Computed values

LDA gives neutral V_Sr in Sr2Rh4Sn3Bi in P-4m2 (periodic cell with 30 atoms) a density of states within about 0.4 eV of the Fermi level of 0.599 states/eV per atom. r2SCAN+SOC gives Pt_Ir in IrCoGe4 in P4/mmm (site fraction 1/4) a density of states within about 0.4 eV of the Fermi level of 0.358 states/eV per atom. r2SCAN gives Y3Ag3Ga8 in C2/m a density of states within about 0.4 eV of the Fermi level of 0.265 states/eV per atom. PBEsol gives Ga_Ni in fcc nickel (site fraction 1/27) a density of states within about 0.4 eV of the Fermi level of 1.474 states/eV per atom, a spin polarisation near the Fermi level of -59.86 %, a net spin moment of the cell of 14.84 μB and a largest spin moment on one atom of 0.644 μB. PBEsol predicts that neutral V_Zr (site 2 of 3) in Zr3Ta2Ti3Si8 in Pm (periodic cell with 32 atoms) has a density of states within about 0.4 eV of the Fermi level of 0.440 states/eV per atom. r2SCAN+SOC gives Be_Pt in platinum in I4/mmm (site fraction 1/36) a density of states within about 0.4 eV of the Fermi level of 1.255 states/eV per atom. HSE06 predicts that neutral V_Fe in FeCu4S4 in I-42m (periodic cell with 36 atoms) has a density of states within about 0.4 eV of the Fermi level of 0.349 states/eV per atom, a spin polarisation near the Fermi level of 40.40 %, a net spin moment of the cell of 10.99 μB and a largest spin moment on one atom of 3.519 μB. HSE06 predicts that P substituting for As in In4N2AsSb in Pmm2 (1 in 4) has a density of states within about 0.4 eV of the Fermi level of 0.137 states/eV per atom. r2SCAN predicts that Ti_Cu in copper monoxide in P4_2/mmc (site fraction 1/16) has a density of states within about 0.4 eV of the Fermi level of 0.244 states/eV per atom, a spin polarisation near the Fermi level of -32.70 % and a largest spin moment on one atom of 0.568 μB. MS-PBEl gives silver orthoarsenate in P-43n a density of states within about 0.4 eV of the Fermi level of 0.311 states/eV per atom. HSE06 gives Au substituting for Al in AlB2 in P6/mmm (6.25% Au) a density of states within about 0.4 eV of the Fermi level of 0.117 states/eV per atom. HISS predicts that Y2Fe3Si in P6_3/mmc has a density of states within about 0.4 eV of the Fermi level of 0.467 states/eV per atom, a spin polarisation near the Fermi level of -32.01 % and a largest spin moment on one atom of 2.857 μB. r2SCAN predicts that Fe_Ni (9-fold site) in Mg3TiNi4 in P4/mmm (site fraction 1/16) has a density of states within about 0.4 eV of the Fermi level of 0.561 states/eV per atom. BEEF-vdW predicts that neutral V_Si in USiS in P4/nmm (periodic cell with 24 atoms) has a density of states within about 0.4 eV of the Fermi level of 1.591 states/eV per atom, a spin polarisation near the Fermi level of 64.19 %, a net spin moment of the cell of 16.27 μB and a largest spin moment on one atom of 1.959 μB. r2SCAN gives Zn_Ga (site 2 of 3) in Mg2CuGa8 in Cmmm (site fraction 1/24) a density of states within about 0.4 eV of the Fermi level of 0.326 states/eV per atom. WC gives trigonal BaSi2 in P-3m1 a density of states within about 0.4 eV of the Fermi level of 0.324 states/eV per atom. r2SCAN+SOC gives Ge substituting for In in Y4InS2 in P21/m (1 in 4) a density of states within about 0.4 eV of the Fermi level of 0.593 states/eV per atom. LDA gives CrZn8 in I4/mmm a density of states within about 0.4 eV of the Fermi level of 0.342 states/eV per atom, a spin polarisation near the Fermi level of 2.01 % and a largest spin moment on one atom of 3.053 μB. vdW-DF2 gives As_Se (site 1 of 4) in SnPt3Se8 in P-3m1 (site fraction 1/32) a density of states within about 0.4 eV of the Fermi level of 0.184 states/eV per atom. HSE06 predicts that YPdTl in P31m has a density of states within about 0.4 eV of the Fermi level of 0.503 states/eV per atom. r2SCAN+rVV10 predicts that TaPt2S2Se4 in P3m1 has a density of states within about 0.4 eV of the Fermi level of 0.243 states/eV per atom. PBEsol gives Sb_S in PtRh2S4 in I4_1/amd (site fraction 1/16) a density of states within about 0.4 eV of the Fermi level of 0.467 states/eV per atom. BEEF-vdW predicts that As substituting for Si (site 1 of 2) in CaLaAgSi3 in Fmmm (1 in 12) has a density of states within about 0.4 eV of the Fermi level of 0.411 states/eV per atom. r2SCAN gives Cu6ZnAl in P-6m2 a density of states within about 0.4 eV of the Fermi level of 0.281 states/eV per atom.